| compound | symmetry | case | method | remark | result |
|---|---|---|---|---|---|
| YSc3In2N6 | C2 | - | r2SCAN+D3(BJ)-ATM | - | ΔE$_{f}$ -1.42 eV per atom |
| Pd-Ni-Cu compound Pd$_{3}$NiCu$_{2}$ | No. 123 | - | LDA | - | electronic DOS in a window of about ±0.2 eV centered on the Fermi energy 0.971 states/eV per atom; spin polarisation in the vicinity of the Fermi level -50.30 %; maximum local spin moment 0.783 Bohr magnetons |
| NiB4O7 | Cmcm | - | BEEF-vdW | - | maximum local spin moment 1.627 Bohr magnetons |
| UFe₂B₆ | Immm | C_B (3-fold site), 1/18 substitution | PBEsol | - | electronic DOS in a window of about ±0.4 eV centered on the Fermi energy 0.748 states/eV per atom; spin polarisation in the vicinity of the Fermi level 20.89 %; net spin magnetization integrated over the cell 3.629 Bohr magnetons; maximum local spin moment 0.903 Bohr magnetons |
| Ni1 Sb1 Te1 | No. 198 | (110) facet, 8.9 Å slab | r2SCAN+rVV10 | - | work function Φ 4.60 eV |
| Ca3SiO5 | P63mc | neutral O vacancy (site 3 of 3), 36-atom cell | HSE06 | - | average outward displacement of the defect's nearest neighbors -0.142 Å; largest host-atom relaxation distance 0.150 Å |
| Hg2 S1 Te2 Zn1 | No. 8 | neutral Hg vacancy (V$_\text{Hg}$) (site 1 of 4), supercell size: 36 atoms, reference: pure elements | PET-MAD-S 1.6 (machine-learned potential) | - | energy of formation 0.86 eV |
| Ca-Y-Pt compound CaYPt$_{2}$ | No. 123 | (110) facet, 12.2 Å slab | HISS+SOC | doubtful | electronic DOS in a window of about ±0.2 eV centered on the Fermi energy 0.420 states/eV per atom |
| Y-Ni-Ga-Al compound YNi$_{4}$Ga$_{2}$Al | No. 166 | (11$\bar{2}$0) facet, 4.0 Å slab | HISS | - | calculated band gap 0.00 eV |
| zirconium indium carbide (Zr$_{3}$InC) | No. 12 | (110) facet, 8.4 Å slab | SG4 | doubtful: it includes the strain energy of another functional's geometry | surface energy per unit area 1.92 J/m^2 |
| titanium germanide (Ti$_{5}$Ge) | No. 65 | (100) facet, 7.8 Å slab | LDA | - | electronic DOS in a window of about ±0.2 eV centered on the Fermi energy 1.368 states/eV per atom |
| barium strontium nickel oxide (BaSrNiO$_{4}$) | No. 63 | - | HSE06 | - | total magnetic moment per atom 0.01 μ_B/atom |
| lacunar spinel Nb$_{4}$GaS$_{8}$ | - | neutral Nb vacancy (V$_\text{Nb}$), supercell size: 26 atoms | r2SCAN | - | electronic DOS in a window of about ±0.4 eV centered on the Fermi energy 0.436 states/eV per atom |
| D022 VAl$_{3}$ | - | (100) facet, 3.7 Å slab | r2SCAN | - | work function Φ 4.46 eV |
| Sr-Ni-Cu compound Sr$_{2}$NiCu | No. 160 | - | PBEsol | - | single-crystal elastic constant C13 10.66 GPa; single-crystal elastic constant C33 33.84 GPa; single-crystal elastic constant C44 5.46 GPa; Voigt-Reuss-Hill Poisson ratio ν$_{VRH}$ 0.310; longitudinal sound speed in the polycrystalline material 3.127 km s⁻¹; transverse sound velocity v$_{t}$ of the polycrystalline aggregate 1.640 km s⁻¹ |
| Cu2 O3 Si1 | No. 36 | - | sX-LDA | - | effective mass of electrons 0.58 mₑ |
| Ti-Au compound Ti$_{2}$Au$_{3}$ | No. 129 | - | HSE06 | - | electronic DOS in a window of about ±0.2 eV centered on the Fermi energy 0.321 states/eV per atom; spin polarisation in the vicinity of the Fermi level 14.33 %; maximum local spin moment 0.609 Bohr magnetons |
| orthorhombic WP$_{2}$ | - | Ca-on-W substitution (Ca$_\text{W}$), site fraction 1/12 | r2SCAN | - | length of lattice vector a 3.223 Å; unit-cell edge length b 11.28 Å; length of lattice vector c 5.011 Å; average nearest-neighbor distance at the 7-coordinate dopant site 2.661 Å; ΔV/V (per-atom volumes) 2.664 % |
| As1 B4 P2 Sb1 | No. 8 | - | r2SCAN | - | mean atomic volume 13.6 Å³/atom |
| Br1 Cl2 Cs1 Hg1 | No. 11 | - | PBEsol | - | ΔE$_{f}$ -1.20 eV per atom |
| Pd-Ag compound Pd$_{4}$Ag$_{5}$ | No. 139 | Mg-on-Ag substitution (Mg$_\text{Ag}$) (next to 6 Ag and 6 Pd), site fraction 1/15 | PBEsol | doubtful | ΔE$_{sub}$ -1.53 eV |
| Mo6PtGa | Pm-3 | - | r2SCAN+D3(BJ)-ATM | - | electronic DOS in a window of about ±0.4 eV centered on the Fermi energy 0.649 states/eV per atom |
| beta-Mn-type Pd$_{3}$Ag$_{2}$S | - | (001) facet, 3.6 Å slab | PET-OMAD-S (machine-learned potential) | - | surface energy per unit area 1.17 J/m^2 |
| Pd-Au-Zn compound Pd$_{2}$AuZn$_{3}$ | No. 123 | neutral Zn on the Pd site (Zn$_\text{Pd}$), supercell size: 24 atoms, reference: pure elements | r2SCAN-L | doubtful: it includes the strain energy of another functional's geometry | energy of formation 1.13 eV |
| scandium sulfide (Sc$_{2}$S$_{3}$) | No. 70 | Au-on-Sc substitution (Au$_\text{Sc}$) (site 1 of 2), site fraction 1/16 | HSE06 | - | length of lattice vector a 7.445 Å; unit-cell edge length b 10.36 Å; length of lattice vector c 22.23 Å; average nearest-neighbor distance at the 6-coordinate dopant site 2.602 Å; ΔV/V (per-atom volumes) 0.500 % |
| potassium tungsten sulfide (K$_{3}$WS$_{4}$) | No. 217 | (001) facet, 19.0 Å slab | r2SCAN | - | surface energy per unit area 0.26 J/m^2 |
| WPtCu | P4/nmm | (100) surface, 5.5 Å film | HSE06 | - | work function Φ 4.59 eV |
| Zr6Ti12O | R-3m | - | r2SCAN | - | length of lattice vector a 9.167 Å; length of lattice vector c 14.49 Å |
| C2 Hf2 N1 Zr1 | No. 164 | - | GAM | - | electronic DOS in a window of about ±0.2 eV centered on the Fermi energy 0.164 states/eV per atom |
| B2 C1 Y1 | No. 55 | (010) facet, 13.6 Å slab | PBEsol | - | surface energy per unit area 3.02 J/m^2 |
| nickel gallium silicide (Ni$_{5}$Ga$_{2}$Si) | No. 139 | - | HSE12s | - | electronic DOS in a window of about ±0.4 eV centered on the Fermi energy 0.336 states/eV per atom |
| scandium zirconium phosphide (Sc$_{5}$ZrP$_{6}$) | No. 12 | (010) facet, 11.1 Å slab | PET-OMat-S (machine-learned potential) | - | surface energy per unit area 1.48 J/m^2 |